compound, symmetry, system, theory, result
Rb₂AuGaF₆, #225, -, DFT (PBEsol), computed band gap 0.53 eV
TaMoS₄, -, "freestanding sheet, +1.6% in-plane biaxial strain", optB86b-vdW, work function Φ 6.13 eV